Relaxed structures from a DFT study of these cases:
- an O vacancy with added Cl near the interface of Al2O3 on As-terminated In0.5Ga0.5As(001)
- an O vacancy near the interface of Al2O3 on As-terminated In0.5Ga0.5As(001)

They can include metastable forms and reference structures, such as a clean host or a free molecule. Learned potentials proposed many of the starting structures, and made any amorphous part.

A periodic cell (Al58As56ClGa24H4In24O80, charge -1), relaxed in HSE06:
247
Lattice="11.849 0 0 0 11.7451 0 -0.5169 -0.4714 31.2563" pbc="T T T"
As 7.976 2.173 0.11
As 4.195 4.754 0.212
As 0.884 0.738 0.261
As 10.643 4.852 0.336
As 0.65 6.525 0.339
As 8.107 7.806 0.279
H 5.281 5.8 0.406
As 9.625 9.733 0.62
As 3.443 9.372 0.713
In 11.795 2.807 1.541
In 5.765 2.955 1.599
In 5.789 8.767 1.577
Ga 2.644 11.514 1.633
Ga 8.548 0.064 1.667
Ga 2.593 5.775 1.805
Ga 9.035 5.938 1.834
In 11.745 8.591 1.807
As 4.152 1.341 2.978
As 10.091 1.419 3.077
As 7.403 4.418 3.076
As 4.189 7.196 3.148
As 1.437 4.16 3.243
As 7.292 10.224 3.169
As 1.382 10.134 3.289
As 10.173 7.312 3.463
In 5.685 -0.059 4.608
Ga 2.873 2.756 4.621
Ga 8.707 2.848 4.556
In 5.733 5.725 4.644
Ga 2.828 8.651 4.646
In 11.587 11.634 4.632
In 11.744 5.668 4.734
Ga 8.683 8.769 4.723
As 1.452 1.302 6.07
As 7.353 1.365 6.059
As 4.208 4.207 6.127
As 10.071 4.235 6.123
As 1.486 7.185 6.141
As 7.319 7.227 6.113
As 4.17 10.157 6.106
As 10.072 10.183 6.175
Ga 8.707 -0.091 7.579
In 5.799 2.777 7.614
In 11.723 2.777 7.56
Ga 2.837 5.697 7.571
Ga 8.718 5.752 7.561
In 5.763 8.701 7.605
In 11.706 8.66 7.582
Ga 2.8 11.594 7.579
As 10.121 1.319 9.032
As 1.463 4.25 9.038
As 4.195 7.161 9.031
As 10.099 7.191 9.047
As 4.196 1.295 9.062
As 7.381 4.279 9.056
As 1.457 10.12 9.057
As 7.382 10.164 9.058
In -0.136 -0.147 10.517
Ga 2.841 2.789 10.508
Ga 8.773 2.797 10.485
In -0.164 5.691 10.506
In 5.771 5.722 10.541
Ga 2.826 8.604 10.496
Ga 8.752 8.685 10.529
In 5.81 -0.14 10.563
As 4.251 10.029 11.935
As 1.451 1.353 11.96
As 7.43 1.37 11.992
As 4.229 4.207 12.024
As 10.138 4.185 11.994
As 1.439 7.139 11.96
As 7.373 7.194 11.983
As 10.154 10.13 12.007
Ga 2.876 -0.187 13.267
Ga 2.78 5.647 13.432
Ga 8.73 5.665 13.382
Ga 8.828 -0.071 13.453
In -0.114 2.768 13.547
In -0.107 8.62 13.472
In 5.818 8.629 13.544
In 5.88 2.799 13.557
As 4.226 1.188 14.774
As 10.063 7.096 14.832
As 1.53 10.197 14.774
As 4.086 7.137 14.897
As 7.478 10.212 14.87
As 1.495 4.201 15.032
As 7.425 4.362 15.049
As 10.201 1.293 15.087
Ga 8.859 8.716 16.285
Ga 2.96 8.868 16.311
Ga 2.82 2.454 16.379
In -0.121 5.788 16.367
In 5.72 11.494 16.369
Ga 8.833 2.868 16.491
In 5.574 5.683 16.484
In -0.003 11.474 16.526
As 0.826 7.992 17.464
As 4.572 3.532 17.634
As 6.706 7.86 17.579
As 2.207 0.455 17.725
H 8.476 0.246 17.801
As 7.384 1.307 17.766
As 10.708 9.468 17.849
As 4.839 9.543 17.918
As 10.391 4.351 18.076
H 1.107 7.656 18.913
Cl 7.158 4.825 19.05
Al 3.203 3.954 19.469
O 0.079 1.964 19.823
O 1.589 4.743 19.822
Al 9.096 5.424 19.84
Al 0.061 3.738 19.872
Al 7.503 7.824 19.898
O 9.772 11.406 19.928
Al 1.615 1.033 19.999
Al 7.43 1.661 20.21
O 9.246 7.226 20.162
O 7.101 9.511 20.234
Al 10.452 1.133 20.423
O 9.078 2.318 20.366
O 2.842 2.427 20.446
O 4.545 0.196 20.521
O 3.973 5.123 20.689
Al 8.473 10.591 20.667
Al 5.699 10.665 20.703
O 6.039 2.579 20.861
O 7.198 0.053 20.986
Al 4.442 1.808 20.963
Al 2.365 5.815 21.073
O 6.965 6.798 21.22
O 1.109 -0.017 21.293
O 11.318 3.881 21.55
O 8.883 4.75 21.488
Al 5.331 6.137 21.454
O 2.365 7.506 21.482
Al 10.144 7.871 21.639
O -0.27 9.019 21.774
O -0.239 6.623 21.907
O 9.164 9.542 21.913
Al 9.435 3.075 22.012
O 4.752 9.877 22.092
O 10.48 1.342 22.172
Al 3.986 8.186 22.179
Al 0.598 10.477 22.323
Al 7.922 5.832 22.499
Al 0.932 7.917 22.505
O 4.293 2.69 22.6
Al 6.206 3.2 22.557
O 1.878 4.968 22.558
O 6.225 4.986 22.633
O 7.851 2.42 22.703
Al 0.022 5.095 22.709
Al 2.715 3.461 22.982
O 9.132 7.097 22.96
O 1.853 9.485 23.081
Al -0.386 2.104 23.345
O 1.292 2.575 23.378
Al 9.597 10.195 23.452
Al 4.717 10.951 23.597
O 5.87 0.735 23.699
O 10.169 3.253 23.714
O 11.24 10.766 23.748
Al 7.555 1.21 23.941
O 3.814 7.758 23.931
O 8.426 -0.329 24.003
O 3.521 0.538 24.163
O 8.313 5.063 24.264
O 1.001 7.502 24.253
O 6.09 3.172 24.405
Al 4.623 1.96 24.459
O -0.4 5.271 24.457
O 5.993 9.967 24.453
O 6.825 6.92 24.618
O 3.172 3.371 24.732
Al 8.616 7.285 24.666
Al 2.395 8.706 24.664
O 8.887 9.084 24.689
Al 9.875 4.498 24.949
Al 6.56 4.927 24.862
O 3.659 10.022 24.925
O -0.025 1.438 24.951
Al 5.114 7.204 24.967
Al 7.592 10.204 25.035
Al -0.197 -0.234 25.306
Al 1.504 2.415 25.273
O 4.857 5.489 25.287
Al 0.645 6.283 25.497
Al 2.952 -0.25 25.71
O 7.941 1.636 25.671
Al 3.425 4.675 25.923
O 1.259 10.758 25.899
O 9.618 6.781 26.001
O 2.298 5.97 26.069
Al 5.176 9.869 26.072
O 2.418 1.318 26.341
O 4.914 1.978 26.263
O 0.968 3.644 26.347
O 10.314 0.112 26.443
O 9.771 3.536 26.441
O 2.099 8.479 26.418
Al 9.511 1.746 26.541
Al 6.566 2.528 26.456
O 5.099 8.144 26.459
O 6.802 4.3 26.566
O 6.995 10.167 26.659
O 4.317 11.138 26.958
O 0.18 6.744 27.225
O 11.062 9.305 27.291
Al 10.287 7.682 27.379
Al 1.048 9.6 27.402
Al 3.521 2.044 27.548
O 3.475 3.86 27.513
Al 2.116 7.051 27.598
Al 10.612 10.922 27.954
Al 1.092 3.638 28.067
O 6.91 2.093 28.169
Al 6.722 4.934 28.198
Al 5.133 7.677 28.171
O 8.516 8.438 28.233
O 9.391 1.955 28.327
Al 9.649 3.755 28.287
O 3.785 6.567 28.349
Al 7.697 10.003 28.265
O 0.453 11.164 28.388
O 6.557 6.672 28.459
O 11.312 4.166 28.65
O 1.853 2.131 28.698
O 8.392 4.939 28.733
O 9.022 11.142 28.658
Al 4.74 11.264 28.701
O 1.699 5.266 28.755
O 1.745 8.53 28.751
O 4.487 1.376 28.914
O 10.207 6.789 28.934
O 4.68 9.22 28.912
Al 7.964 0.87 29.048
Al 3.597 4.898 29.015
O 6.556 11.195 29.001
O 5.447 4.159 29.135
Al -0.094 5.868 29.065
Al 8.372 6.857 29.15
O 2.975 11.108 29.294
Al 1.534 0.486 29.405
Al 5.767 2.426 29.517
Al 3.024 9.353 29.678
H 9.508 9.454 30.437
